First-principles data

compound & symmetry & functional & remark & excess enthalpy over a mechanical mixture of P3̄m1 Cu₂HfP₂ and P3̄m1 Ag₂HfP₂ [meV/atom] \\
\hline
CuAg3Hf2P4 & Cm & DFT-PBEsol & doubtful: the cell and its end members may not have kept one structure & 20.73 \\